{"formula": "film of Mo₂B(001) on GaP(100)", "xc": "r2SCAN+rVV10", "minimum atom–atom distance between film and substrate [angstrom]": 2.42, "dipole-induced potential shift at the interface [eV]": -1.04}
{"formula": "film of TiN(100) on Ga₄GeO₈(001), fit 2", "xc": "r2SCAN+rVV10", "minimum atom–atom distance between film and substrate [angstrom]": 2.07, "dipole-induced potential shift at the interface [eV]": -1.88}
{"formula": "film of WC(101̄0) on Ge(100)", "xc": "r2SCAN+rVV10", "minimum atom–atom distance between film and substrate [angstrom]": 2.04, "dipole-induced potential shift at the interface [eV]": 1.02}
{"formula": "film of Ti(101̄0) on SrCu₂O₂(100)", "xc": "r2SCAN+rVV10", "minimum atom–atom distance between film and substrate [angstrom]": 1.92, "dipole-induced potential shift at the interface [eV]": 1.31}
{"formula": "film of Pt(110) on MgGeP₂(110)", "xc": "r2SCAN+rVV10", "minimum atom–atom distance between film and substrate [angstrom]": 2.24, "dipole-induced potential shift at the interface [eV]": 0.850}
{"formula": "P-3m1 Sc2C(0001) on Fm-3m LiF(100)", "xc": "r2SCAN+rVV10", "minimum atom–atom distance between film and substrate [angstrom]": 2.38, "dipole-induced potential shift at the interface [eV]": 3.14}
{"formula": "film of CaTi₂O₄(001) on Si(110)", "xc": "r2SCAN+rVV10", "minimum atom–atom distance between film and substrate [angstrom]": 2.83, "dipole-induced potential shift at the interface [eV]": -2.69}
{"formula": "film of BeO(101̄0) on Si(100)", "xc": "r2SCAN+rVV10", "minimum atom–atom distance between film and substrate [angstrom]": 1.84, "dipole-induced potential shift at the interface [eV]": -1.41}
{"formula": "film of Au(111) on GaS(0001)", "xc": "r2SCAN+rVV10", "minimum atom–atom distance between film and substrate [angstrom]": 2.81, "dipole-induced potential shift at the interface [eV]": 0.822}
{"formula": "film of SrCl₂(111) on Si(111)", "xc": "r2SCAN+rVV10", "minimum atom–atom distance between film and substrate [angstrom]": 2.28}
{"formula": "film of Sn(110) on SrO(100)", "xc": "r2SCAN+rVV10", "minimum atom–atom distance between film and substrate [angstrom]": 2.13, "dipole-induced potential shift at the interface [eV]": 2.01}
{"formula": "Fm-3m Al(100) on Pnma CaTiO3(010)", "xc": "r2SCAN+rVV10", "minimum atom–atom distance between film and substrate [angstrom]": 1.82, "dipole-induced potential shift at the interface [eV]": 2.78}
{"formula": "film of hexagonal NbN(101̄2) on MgO(100), fit 2", "xc": "r2SCAN+rVV10", "minimum atom–atom distance between film and substrate [angstrom]": 2.16, "dipole-induced potential shift at the interface [eV]": 1.99}
{"formula": "film of Zr(101̄1) on CaZrO₃(001)", "xc": "r2SCAN+rVV10", "minimum atom–atom distance between film and substrate [angstrom]": 2.18, "dipole-induced potential shift at the interface [eV]": 1.71}
{"formula": "film of Ti(0001) on ZnSiN₂(010), fit 2", "xc": "r2SCAN+rVV10", "minimum atom–atom distance between film and substrate [angstrom]": 2.02, "dipole-induced potential shift at the interface [eV]": 0.460}
{"formula": "Fm-3m ZrN(100) on F-43m GaN(100)", "xc": "r2SCAN+rVV10", "minimum atom–atom distance between film and substrate [angstrom]": 2.23, "dipole-induced potential shift at the interface [eV]": -5.18}
{"formula": "film of Cr(110) on MgAl₂O₄(110)", "xc": "r2SCAN+rVV10", "minimum atom–atom distance between film and substrate [angstrom]": 1.97, "dipole-induced potential shift at the interface [eV]": 1.25}
{"formula": "Im-3m Ta(110) on F-43m ZnS(110)", "xc": "r2SCAN+rVV10", "minimum atom–atom distance between film and substrate [angstrom]": 2.47, "dipole-induced potential shift at the interface [eV]": 0.879}
{"formula": "I4/mmm Gd2BiO2(103) on Fm-3m MgO(100)", "xc": "r2SCAN+rVV10", "minimum atom–atom distance between film and substrate [angstrom]": 2.05, "dipole-induced potential shift at the interface [eV]": 0.911}
{"formula": "Pm-3m ScRh3(110) on Pmc21 AlGaN2(100) [wurtzite (11-20)]", "xc": "r2SCAN+rVV10", "minimum atom–atom distance between film and substrate [angstrom]": 2.00, "dipole-induced potential shift at the interface [eV]": -0.192}
{"formula": "film of Nb₃Se₄(101̄0) on CaSb₂O₆(101̄1)", "xc": "r2SCAN+rVV10", "minimum atom–atom distance between film and substrate [angstrom]": 1.80, "dipole-induced potential shift at the interface [eV]": -1.63}
{"formula": "film of PrPt₂(111) on BaMg₂Sb₂(0001)", "xc": "r2SCAN+rVV10", "minimum atom–atom distance between film and substrate [angstrom]": 2.62, "dipole-induced potential shift at the interface [eV]": -1.03}
{"formula": "film of IrGe(011) on GaSb(110)", "xc": "r2SCAN+rVV10", "minimum atom–atom distance between film and substrate [angstrom]": 2.45, "dipole-induced potential shift at the interface [eV]": 0.184}
{"formula": "P6/mmm YCu5(10-10) on P42/mnm SnO2(101), fit 2", "xc": "r2SCAN+rVV10", "minimum atom–atom distance between film and substrate [angstrom]": 2.02, "dipole-induced potential shift at the interface [eV]": -1.83}